(101) surface of α-cristobalite SiO2 with 4.9 Q³ silanols/nm², gain peak (mostly the O-H stretch of weakly hydrogen-bonded OH bonded to Si) in the infrared difference spectrum (after less before, reacting groups only, field normal to the surface, 20 cm-1 line width) of the step O-H* + SiPh(OMe)3 → O-SiPh(OMe)2* + MeOH, in-plane cell area of 1.6 nm²
functional: r2SCAN+rVV10
remark: not checked against measurements; the product may have lower forms
IR band strength gained per cell, quoted for a single line with the same peak height: 6.9 km/mol

dissociation of adsorbed SiOH into adsorbed OH and Si on Ru(10-11)
functional: optB88-vdW//rev-vdW-DF2
remark: the same calculation in rev-vdW-DF2 missed its lab check
activation barrier relative to the adsorbed reactant: 1.26 eV

amorphous In-Ga-Zn oxide (In:Ga:Zn = 4:1:1), O atom (bonded to 1 In, 1 Ga and 2 Zn; 3.25 Å from the defect) at interstitial H (charge +1; as a hydroxyl; nearest metals In at 2.3 Å, In at 2.6 Å, Zn at 2.6 Å, In at 2.6 Å and In at 2.8 Å)
functional: HSE06 on r2SCAN geometries
remark: such values missed their lab check; a learned potential made the glass
C_Q(¹⁷O): 3.91 MHz

4H-silicon carbide, N–N complex (N(i)–N(i)), 4H polytype, charge 0, on the C site with 4 Si at 1.89 Å, atom: Si with 2 N at 1.65 to 1.70 Å and 2 C at 1.79 to 1.82 Å, 1.7 Å from the defect
functional: PBEsol ΔSCF on r2SCAN geometries
remark: such values missed their lab check; the frozen core may make Si's shifts 10 to 20% too large
silicon 2p core-electron binding energy minus its value at the same site in the defect-free lattice: -0.23 eV
Si 2p core-level binding energy shift relative to the average over Si sites in the perfect crystal: -0.21 eV

diamond cubic silicon in Fd-3m, As–F complex (As(Si)–F(i)), spin-1/2 center with charge +1, near-Cs symmetry
functional: DD-PBE0 on HSE06 geometries
remark: this charge is never the stable one; probably depends on the cell's size
total spin population on the As atoms: 0.04 electrons
total spin population on the F atoms: 0.02 electrons
total spin population on the Si atoms: 0.93 electrons

monoclinic hafnia, hafnium–oxygen divacancy (Vac(Hf)–Vac(O)), charge -3, spin 1/2, on the O site with 3 Hf at a mean 2.08 Å, about C1 symmetry, nucleus: Hf with 6 O at 2.03 to 2.23 Å, with the most spin
functional: HSE06
remark: hardly checked against measurements for such a metal; the orbital term is left out, and may be large; the isotropic part lacks core polarization
¹⁷⁷Hf HFC principal value A_ii (lowest in magnitude): 237 MHz
¹⁷⁷Hf principal hyperfine coupling constant (middle by magnitude): 248 MHz
largest-magnitude principal value of the ¹⁷⁷Hf hyperfine tensor: 287 MHz

amorphous InGaZnO4, O atom (bonded to 1 In and 3 Ga; to 1 In and 2 Ga without the defect; 2.72 Å from the defect) at interstitial H (charge -1; as H on metal; nearest metals Ga at 1.7 Å, Zn at 1.8 Å, Ga at 2.9 Å, Zn at 2.9 Å and Ga at 3.2 Å)
functional: LAK on r2SCAN geometries
remark: such values missed their lab check; a learned potential made the glass; usually not the lowest form at this charge
C_Q(¹⁷O): -1.25 MHz

gaseous LaOCl, name: chlorooxolanthanum
functional: r2SCAN-D4//ωB97X-D3(BJ)
remark: not checked against measurements
vertical ionization energy: 8.86 eV
adiabatic ionization energy (AIE): 8.83 eV
VEA: 0.96 eV
EA_ad: 0.97 eV
anion VDE: 1.07 eV

gaseous GeCl4(NHMe2), name: tetrachloro(dimethylamine)germanium
functional: binary-encounter-Bethe (BEB) theory on Hartree-Fock orbitals with an ωB97M-V threshold
remark: not checked against measurements
total electron-impact ionization cross section at 12 eV: 0.412 Å²
total electron-impact ionization cross section at 15 eV: 2.54 Å²
total electron-impact ionization cross section at 20 eV: 7.73 Å²
total electron-impact ionization cross section at 30 eV: 15.2 Å²
total electron-impact ionization cross section at 50 eV: 21.4 Å²
total electron-impact ionization cross section at 70 eV: 22.7 Å²

Ti adatom on freestanding 1L-MoS2 (2H, biaxial strain ε = +4%)
functional: rev-vdW-DF2
remark: not checked against measurements
binding energy of the free neutral atom to the sheet (positive if bound): 3.90 eV

AlMe3 adsorbed on Ge(100)-(2×1), with one SH and one H on each dimer, and every SH on the same side of the row, coverage 0.78 per nm², reacted: split into AlC2H7S (with SH from the surface, unbound) and CH3 (on Ge), 1 Al-C bond opened
functional: RPBE-D3//r2SCAN+rVV10
remark: not checked against measurements; counts from the monomer, though the vapour can be largely dimers; other products may be lower
ΔE_ads, reactive, from the gas phase (exothermic < 0): -0.86 eV

CuAu-ordered GaAlAs2 in P-4m2, Ru on Al's site, an ordered alloy
functional: HSE06
remark: a charge may not be stable
minimum stable charge state: -2 e

fluorosilicate glass (SiOF) with 7% F (modelled as Si36F8O68), reaction Si-F + HF → Si-F + HF of one molecule with one Si-F bond, at one 1.58 Å bond picked for a low transition state, with the attacked Si bonded to F at 1.58, O at 1.60, O at 1.61 and O at 1.61 Å, and the leaving F to Si at 1.58 Å, the 1st of 2 such, with the molecule beside it, before it reacts
functional: r2SCAN+rVV10
remark: the glass is a bond-switching model
Si–F distance for the scissile bond (attacked to departing atom): 1.58 Å
distance of the molecule's fluorine atom from the attacked silicon atom: 2.93 Å
distance of the transferred hydrogen atom from the molecule's fluorine atom: 0.94 Å
d(F_leaving–H_transferred): 2.81 Å

clean RuAl(110) surface, Mo atom (bonded to O and 4 Cl, and to Al and Ru of the surface) of intact adsorbed MoOCl4, at a coverage of 1.00/nm²
functional: RPBE ΔSCF on r2SCAN+rVV10 geometries
remark: its lab check passed, but had no case like this; its calibration, in a metal, may not carry over; at best metastable, as a reacted form is lower; less sure for a transition metal in a compound
Fermi-referenced Mo 3d5/2 XPS binding energy calibrated to a single measured peak: 228.53 eV

gaseous HfEt⁺, rearranged, cation of: ethylhafnium
functional: ωB97M-V//ωB97X-D3(BJ)
remark: spin-contaminated
lowest-energy spin multiplicity: 1

tetragonal (P42/nmc) HfO2 with Gd on 6.25% of the cation sites and compensating vacancies on 1.56% of the O sites, clamped to the polar phase's (001) plane at -3% biaxial strain, in its own lowest orientation, one quasi-random Hf30Gd2O63 cell
functional: PBEsol
remark: not checked against measurements
average ion-clamped dielectric constant ε_∞: 5.15

o-Hf0.5Zr0.5O2(100) on a-SiO2, O atom (bonded to 1 H at 0.97 Å, 1 Hf at 2.08 Å and 1 Zr at 2.20 Å; bonded to the added H; 3.2 Å into the orthorhombic Hf0.5Zr0.5O2 from the interface) at interstitial H (charge +1; 2.2 Å into the orthorhombic Hf0.5Zr0.5O2 from the interface) in a stack
functional: HSE06 ΔSCF
remark: atoms' shifts narrowly missed their lab check; one small model of the interface; the alloy is an ordered stand-in
core-level O 1s binding-energy shift (relative to the mean line inside the orthorhombic Hf0.5Zr0.5O2 without the defect): 1.43 eV

surface reaction MoO2Cl2(ads) + H(ads) → MoO2Cl(ads) + HCl(ads) on Mo(110) bearing 10.7 preadsorbed H per nm², in-plane cell area 1.12 nm²
functional: RPBE//rev-vdW-DF2
remark: the layer rearranges into a higher form than its reference, and a lower one may exist; it may split as it lands; only an estimate, as no saddle converged
E_TS − E_IS, with the reactants adsorbed separately as the initial state: 1.69 eV

β-Si3N4(0001) slab terminated by 6.0 NH2 and 6.0 NH per square nanometer of surface, Hf atom (in BCl2H5HfN3; bonded to 3 N, and to 4 N of the surface) of the adsorbed product of the step Hf-N-H* + BCl3 → Hf-N-BCl2* + HCl (earlier: HfCl4 binds at N-H and loses Cl as HCl, then NH3 replaces the grafted group's Cl with NH2, releasing HCl (three times)), at a coverage of 0.67/nm²
functional: r2SCAN ΔSCF on r2SCAN+rVV10 geometries
remark: not checked against measurements; the product may have lower forms; less sure for a transition metal in a compound
Hf 4f7/2 core-level shift with respect to Hf bound to 4 Cl atoms in gaseous HfCl4: -4.83 eV
initial-state contribution to the hafnium 4f7/2 chemical shift from hafnium with 4 bonded chlorine neighbours in HfCl4 vapour: -3.60 eV
final-state contribution to the Hf 4f7/2 core-level shift relative to Hf bonded to 4 Cl in gas-phase HfCl4: -1.23 eV

Co in P63/mmc, cleavage through a sheet of Te on Co sites in the (0001) plane, 4.78 Te per nm² or 1 per 4 primitive cells of the plane, neutral cell, cut between atomic planes 1.98 Å apart, with Te on the relaxed surface after cleaving
functional: PBEsol
QTAIM atomic charge q(Te): -0.14 e
minimum Te-Co distance: 2.664 Å
Te height above the topmost host atom: 1.03 Å
atomic magnetic moment of tellurium: 0.04 μ_B

gaseous Ti(SMe)3, name: tris(methanethiolato)titanium
functional: ωB97M-V//ωB97X-D3(BJ)
remark: not checked against measurements
adiabatic electron affinity (AEA) for forming the rearranged anion: 1.54 eV

gas-phase reaction AsBr3 + NH3 → AsBr2(NH2) + HBr
functional: ωB97M-V//PBE0-D3(BJ)
remark: not checked against measurements
ΔrH(298 K): 43.3 kJ/mol
reaction free energy at 298 K and 1 bar: 40 kJ/mol
reaction free energy at 500 K and 1 bar: 37 kJ/mol
reaction free energy at 700 K and 1 bar: 33 kJ/mol

gaseous HfH2Cl2, name: dichlorodihydridohafnium
functional: ωB97M-V without VV10//ωB97X-D3(BJ)
permanent electric dipole moment: 0.13 D

amorphous InGaO_x (In/Ga = 1/1), Ga atom (neighbours O at 1.82, 1.83 and 1.85 Å; H at 1.61 Å; nearest metal Ga at 3.18 Å; 1.61 Å from the defect) at an O vacancy holding one H (charge 0; as H on metal; the missing O was bonded to 3 Ga; nearest metals Ga at 1.8 Å, In at 2.0 Å, Ga at 2.7 Å, Ga at 3.3 Å and Ga at 3.4 Å)
functional: HSE06 on r2SCAN geometries
remark: a learned potential made the glass; this form is never the stable one in HSE06
atomic s spin population ρ_s in the PAW sphere: 0.002 electrons
p-electron spin moment of the atom within its PAW sphere: 0.004 electrons
d-orbital spin population in the atom's PAW sphere: 0.001 electrons

glassy La2Si2O7
functional: r2SCAN+rVV10
remark: a learned potential made the glass
computed tail-to-tail band gap: 4.72 eV

LiSr2Ge3 in Fmmm, axes labelled in order of increasing length, a to c
functional: r²SCAN
lattice parameter along the a axis: 8.698 Å
lattice parameter b: 9.196 Å
c: 14.974 Å

amorphous 5:1:6 indium-gallium-zinc oxide, Ga atom (neighbours O at 1.82, 1.84 and 1.95 Å; nearest metal Zn at 2.69 Å; 2.47 Å from the defect) with the most spin in its sphere at an O vacancy holding one H (charge 0; as H on metal; the missing O was bonded to 3 In and 1 Ga; nearest metals In at 2.2 Å, Ga at 2.5 Å, In at 2.7 Å, In at 2.9 Å and Zn at 3.4 Å)
functional: HSE06 on r2SCAN geometries
remark: not checked against measurements; a learned potential made the glass; it may ionize in a larger cell; this method's Ga and In couplings were 30 to 70% too small in two measured radicals; the isotropic part lacks core polarization; this form is never the stable one in HSE06
isotropic average Tr(A)/3 of the ⁶⁹Ga hyperfine tensor: 1306 MHz
smallest-magnitude principal value of the ⁶⁹Ga hyperfine tensor: 1244 MHz
⁶⁹Ga hyperfine tensor eigenvalue of second-largest magnitude: 1250 MHz
⁶⁹Ga HFC tensor principal value of greatest magnitude: 1423 MHz

S substituting for Al at the coincidence interface of RuAl(110) with Si-terminated 3C-SiC(111), one solute atom per 1.64 nm², matched at 13:20 surface cells, rotated by 16.1°, SiC strained by 0.8% and -1.3%
functional: RPBE
remark: not checked against measurements; an idealized interface, with no sites tried inside the SiC
segregation energy at the most stable site, relative to a substitutional site in bulk RuAl (negative = favorable segregation): -0.98 eV

bulk YF3 in Pnma, etch reaction YF3(s) + 2 HCl(g) → YFCl2(g) + 2 HF(g)
functional: HSE06-D3(BJ)//r2SCAN+rVV10
remark: only r2SCAN+rVV10 has a lab check's verdict
overall reaction energy per removed atom: 4.43 eV

slab model of the monoclinic Hf0.5Zr0.5O2 (001) surface (P21/c, free-standing, 6 cation layers), alternating planes of hafnium and zirconium, oxygen atoms added as peroxide, 1 on each face per 27 Å² cell
functional: r2SCAN+rVV10
remark: not checked against measurements
diagonal component of the surface stress tensor along the 5.11 Å cell edge (tension positive): 2.12 N/m
in-plane surface stress normal to the 5.11 Å lattice vector (positive = tensile): 3.94 N/m
magnitude of the surface shear stress along the 5.11 Å cell edge: 3.12 N/m

slab model of the monoclinic Hf0.5Zr0.5O2 (-111) surface (P21/c, free-standing, 6 cation layers), Hf and Zr in alternate planes, bare, doped with 2 Y for Hf and 1 O vacancy per 44 Å² cell, dopants in the outermost cation layer
functional: r2SCAN+rVV10
remark: not checked against measurements
mean effective coordination number (ECoN) of Y: 5.45
average Y bond length: 2.253 Å
average atoms-in-molecules (AIM) charge on yttrium: 2.23 e
closest Y···Y contact distance: 3.50 Å
shortest Y–V_O distance: 2.13 Å
average bond vector change in regions remote from the dopants: 0.00 Å

a free-standing (001) film of 9 cation layers cut from rutile (P42/mnm) TiO2, bare
functional: r2SCAN+rVV10
remark: not checked against measurements
vertical distance from cation layer 1 to cation layer 2, counted from the surface and averaged over the upper and lower faces: 0.900 Å
vertical distance from cation layer 2 to cation layer 3, counted from the surface and averaged over the upper and lower faces: 1.917 Å
vertical distance from cation layer 3 to cation layer 4, counted from the surface and averaged over the upper and lower faces: 1.270 Å
vertical distance from cation layer 4 to cation layer 5, counted from the surface and averaged over the upper and lower faces: 1.561 Å